| formula | case | theory | remark | energy with the perovskite phase taken as zero [meV per formula unit] |
|---|---|---|---|---|
| 4H hexagonal YScO3 | stress-free | GGA-PBEsol | not checked against measurements; the 4H hexagonal cell is probably only metastable; the 4H hexagonal cell's phonons weren't tested | 432.9 |
| ilmenite-structured CdZrO3 | unstressed | r2SCAN+rVV10 | not checked against measurements; the ilmenite-type cell's phonons weren't tested | 12.2 |
| ilmenite-structured SrTiO3 | unstressed | DFT-LDA | not checked against measurements; the ilmenite-type cell's phonons weren't tested | 670.6 |
| ilmenite-structured LaYO3 | unstressed | GGA-PBEsol | not checked against measurements; the ilmenite-type cell's phonons weren't tested | 177.5 |
| 4H polytype of SrGeO3 | unstressed | HSE06 on r2SCAN+rVV10 geometries | not checked against measurements; the 4H hexagonal cell's phonons weren't tested | 35.8 |
| ilmenite-structured KTaO3 | unstressed | r2SCAN+rVV10 | not checked against measurements; the ilmenite-type cell's phonons weren't tested | 371.9 |
| 4H hexagonal PrScO3 | stress-free | r2SCAN+rVV10 | not checked against measurements; the 4H hexagonal cell's phonons weren't tested | 679.3 |
| CdSnO3 adopting a defect-pyrochlore lattice | unstressed | DFT-LDA | not checked against measurements; the defect-pyrochlore cell's phonons weren't tested | 1155.7 |
| ilmenite-structured NdInO3 | unstressed | GGA-PBEsol | not checked against measurements; the ilmenite-type cell's phonons weren't tested | 380.4 |
| ilmenite-structured SmAlO3 | unstressed | HSE06 on r2SCAN+rVV10 geometries | not checked against measurements; the ilmenite-type cell's phonons weren't tested | 1143.2 |
| defect-pyrochlore PbZrO3 | stress-free | HSE06 on r2SCAN+rVV10 geometries | not checked against measurements; the defect-pyrochlore cell's phonons weren't tested | 424.8 |
| 4H polytype of RbTaO3 | unstressed | HSE06 on r2SCAN+rVV10 geometries | not checked against measurements; the 4H hexagonal cell's phonons weren't tested | 134.3 |